Formula  Method  Remark  ΔE<sub>rxn</sub> (species adsorbed separately) [eV]
the reaction CH3NH2* → CH3* + NH2* on Mo(111)  r2SCAN+rVV10//rev-vdW-DF2  not checked against measurements  -1.18